First-principles data

| crystal | space group | system | method | remark | result |
|---|---|---|---|---|---|
| ordered Mo$_{0.5}$W$_{0.5}$Se$_{1.75}$S$_{0.25}$ | Cm, No. 8 | -1.5% uniaxial deformation along [001], cell otherwise fixed | r²SCAN+rVV10+SOC | - | theoretical smallest direct gap 0.983 eV |
| Au$_{2}$In$_{2}$SnSb | R3m, No. 160 | - | SCAN | - | theoretical VBM–CBM gap 0.00 eV |
| SrRu2GeP | I4mm | - | DFT-LDA | - | cell volume per atom 17.5 Å3/atom |
| KMgSb | P4/nmm, No. 129 | - | GGA-PBEsol | - | formation energy from the elements -0.60 eV atom⁻¹ |
| SrCdSn2P4 | I-4 | - | r²SCAN | - | wavenumber of the lowest-lying optical phonon at the Brillouin zone centre (negative if imaginary) 54.49 cm^-1 |
| CaAu$_{2}$Sn$_{2}$ | P2$_{1}$/m, No. 11 | - | r²SCAN | - | formation energy from the elements -0.50 eV atom⁻¹ |
| W$_{3}$TiV$_{2}$C$_{6}$ | P3m1, No. 156 | - | GGA-PBEsol | - | cell volume per atom 9.7 Å3/atom |
| CoNiGe$_{2}$Si$_{2}$ | R-3m, No. 166 | - | r²SCAN | without LO-TO splitting | highest Γ-point phonon frequency 330 cm^-1 |
| VMo | Cmmm, No. 65 | - | GGA-PBEsol | - | density of states within about 0.4 eV of the Fermi energy 0.904 states/eV per atom |
| Al4PAs3 | Amm2 | - | DFT-LDA | - | cell volume per atom 21.7 Å3/atom |
| CuIn2Sn2 | Fmm2 | - | HSE | - | cell volume per atom 23.5 Å3/atom |
| Ag$_{2}$Cu$_{2}$Sn | I4mm, No. 107 | - | HISS | - | theoretical VBM–CBM gap 0.00 eV |
| Mg3ZrSc2Pd6 | Immm | - | PET-OMAD-S (machine-learned potential) | - | bulk modulus B 111 GPa |
| CsAcF$_{4}$ | P4/mmm, No. 123 | uniaxial strain ε = +1% along [001] | rSCAN | - | cell volume per atom 21.1 Å3/atom |
| Ga$_{5}$Al$_{2}$As$_{4}$Sb$_{3}$ | R3m, No. 160 | - | GGA-PBEsol | - | wavenumber of the lowest-lying optical phonon at the Brillouin zone centre (negative if imaginary) 29.60 cm^-1 |
| Zn5Se3STe | Cm | +2% biaxial strain in the (001) plane | GGA-PBEsol | - | cell volume per atom 23.1 Å3/atom |